At the RPA@r2SCAN level, Mg2SiGeO6 in C2/m shows an energy of mixing ΔE_mix (reference states: MgSiO₃ and MgGeO₃, both in space group Cmcm) of 9.270 meV per atom.